First-principles data

We ran RPA@r2SCAN on AlTiN2 (P4/mmm, tetragonal) and found that its formation energy referenced to the Fm-3m phases of AlN and TiN is 184.9 meV per atom.